DFT results

Q: What does r2SCAN+D4 give for Na₃SbS₃ in R3c, #161?
A: The theoretical VBM–CBM gap is 2.80 eV.

Q: What does revTPSS give for Co₂PI in P6̄m2, #187 (at 5 GPa)?
A: The theoretical VBM–CBM gap is 0.00 eV.